First-principles data

According to hybrid DFT (HSE06), substitutional Sc on the Hf site complexed with substitutional C on the O site in HZO (Pc, monoclinic) (polar orthorhombic phase, Hf and Zr in alternate (001) planes, charge +2, spin 1/2, on the O site with 1 Hf and 2 Zr at a mean 2.11 Å, about C1 symmetry, nucleus: Zr with 6 O at 2.02 to 2.35 Å and 1 C at 2.22 Å, 2.22 Å from the atom with the most spin) (remark: the isotropic part is numerically unsure by about 3 MHz; the isotropic part lacks core polarization) has a smallest-magnitude principal value of the ⁹¹Zr hyperfine tensor of 7.98 MHz, a ⁹¹Zr principal hyperfine coupling constant of intermediate magnitude of 13.1 MHz and a ⁹¹Zr principal hyperfine coupling constant of largest magnitude of -22.6 MHz.
At the hybrid DFT (HSE06) level, a missing O atom complexed with substitutional Sr on the Zr site in monoclinic zirconium oxide (P2₁/c, monoclinic) (charge -1, spin 1/2, on the O site with 3 Zr at a mean 2.09 Å, about C1 symmetry, nucleus: Zr with 6 O at 2.07 to 2.18 Å, with the most spin) (remark: hardly checked against measurements for such a metal; much of the isotropic part may be the PAW potential's error; the isotropic part is numerically unsure by about 3 MHz; the orbital term is left out, and may be large; the isotropic part lacks core polarization) shows a smallest-magnitude principal value of the ⁹¹Zr hyperfine tensor of -102 MHz, a ⁹¹Zr principal hyperfine coupling constant of intermediate magnitude of -111 MHz and a ⁹¹Zr principal hyperfine coupling constant of largest magnitude of -151 MHz.